First-principles data

* single Sn adatom at a square-microfacet (A-type) step on the Rh(111) surface: DFT (PBEsol) energy at the step's foot relative to the terrace -1.070 eV